Calculated properties

| crystal | symmetry | theory | D(E) averaged from about 0.2 eV below to about 0.2 eV above E_F [states/eV per atom] | average electron speed at the Fermi level [10⁵ m/s] | near-E_F spin polarization [%] | VRH shear modulus G [GPa] | polycrystalline Young's modulus (Hill) [GPa] | elastic stiffness coefficient c11 [GPa] |
|---|---|---|---|---|---|---|---|---|
| MnIrCoGe | F-43m, No. 216 | DFT (r2SCAN) | 0.254 | 6.217 | 82.27 | 78.62 | 210.2 | 277.6 |